DFT results

Within r2SCAN+U+rVV10, Ti3MnCl8 in No. 164 is found to have a bulk modulus K of 22 GPa.

Within r2SCAN+U, WNbO5 in No. 85 is found to have a bulk modulus K of 37 GPa.

Within r2SCAN+rVV10, AlLa3 in No. 221 is found to have a bulk modulus K of 41 GPa.

Within r²SCAN, ZnCaSbBr in No. 164 is found to have a bulk modulus K of 19 GPa.